Simulation summary

RPBE on rescaled PBEsol geometries run on Mo in Im-3m, solute Ru on the (110) surface, unreconstructed, with the step along [1-11], on the vicinal (5 4 -1) surface with terraces 11.5 Å wide, one Ru per 8.1 Å of step, relative to Ru in place of a top-layer Mo atom in the terrace's middle (remark: not checked against measurements) finished: E_site (solute replacing Mo at the step edge) = -0.20 eV, site energy for substitution of a top-layer Mo atom at the foot of the step = 0.28 eV, site energy as a step-attached adatom (extra Mo atom referenced to the bulk) = 0.15 eV, E_site (solute adatom on the terrace, μ_Mo = E_bulk per atom) = 0.37 eV
ωB97M-V//r2SCAN+rVV10 run on Si-H-terminated α-cristobalite SiO2(101) (4.9 groups/nm²), reaction Si-H* + HfCl4 → Si-Cl* + HfHCl3, in-plane cell area 1.63 nm² (remark: not checked against measurements) finished: ΔEr for forming the adsorbed products from the non-interacting reactants = 0.37 eV, overall reaction energy, separated reactants to separated products = 0.96 eV, ΔE_des (gaseous product) = 0.59 eV
ωB97M-V//ωB97X-D3(BJ) run on gas-phase dissociation AlF3(PMe3)⁻ (in loosely held pieces) → AlF3⁻ + PMe3 (remark: not checked against measurements; the ion is at best metastable; a dipole-bound anion wouldn't show in this basis) finished: fragmentation energy at 0 K = 0.29 eV
rev-vdW-DF2//r2SCAN+rVV10 run on Si0.5Ge0.5(100)-(2×1):Cl (one Cl per dimer atom), etch step (*Ge)SiCl3 + *Ge-Cl → *Ge-*Ge + SiCl4(g), where the two that stay were already bonded before the step (SiCl4 leaving, with a neighbour's Cl; once the site has reacted with 2 HCl), reacting Si initially has nearest neighbors Cl at 2.03, 2.03 and 2.04 Å and Ge at 2.43 Å and loses its bond to the one at 2.43 Å, 1.22 nm² cell (remark: not checked against measurements; includes the strain of a crowded layer; may include the relief of strain in an etched pit; one random arrangement of the alloy) finished: reaction energy (to the adsorbed products, before desorption) = 0.10 eV